Q: What does DFT (r2SCAN) give for the (10-11) surface plane of PdCrO2 delafossite (top layer a half-occupied layer of Pd, then O)?
A: The perpendicular relaxation of the outermost palladium atoms away from the slab's central plane is -0.36 Å.

Q: What does r2SCAN+rVV10 give for the (010) surface plane of YTe3 (space group Cmcm) (top layer 2 Te, then Y)?
A: The perpendicular relaxation of the outermost tellurium atoms away from the slab's central plane is 0.01 Å.

Q: What does DFT (r2SCAN) give for the (001) surface plane of Hf3C2N (space group Immm) (top layer a half-occupied layer of HfN, then HfC)?
A: The perpendicular relaxation of the outermost nitrogen atoms away from the slab's central plane is -0.17 Å and the perpendicular relaxation of the outermost hafnium atoms away from the slab's central plane is -0.23 Å.

Q: What does DFT (r2SCAN) give for the (111) surface plane of L12 CoPt3 (top layer CoPt3, then CoPt3)?
A: The perpendicular relaxation of the outermost cobalt atoms away from the slab's central plane is -0.08 Å and the perpendicular relaxation of the outermost platinum atoms away from the slab's central plane is -0.01 Å.

Task: estimate the DFT (r2SCAN) result for the (010) surface plane of olivine-type NaYGeO4 (top layer a half-occupied layer of Na, then O).
Answer: perpendicular relaxation of the outermost sodium atoms away from the slab's central plane 0.10 Å

Q: What does DFT (r2SCAN) give for the (10-12) surface plane of MgSiTeO6 (space group P-31c) (top layer 2 O, then O)?
A: The perpendicular relaxation of the outermost oxygen atoms away from the slab's central plane is -0.03 Å.

Task: estimate the r2SCAN+rVV10 result for the (110) surface of C20H12FeN8Pd (space group P-1) (ending in N (out of C2HN) over H, H, C2H (out of C2HN) and C).
Answer: perpendicular relaxation of the outermost nitrogen atoms away from the slab's central plane -0.61 Å

Task: estimate the DFT (r2SCAN) result for the (10-1) surface plane of Ge2TeS (space group P2_1/m) (top layer Te, then Ge).
Answer: perpendicular relaxation of the outermost tellurium atoms away from the slab's central plane -0.06 Å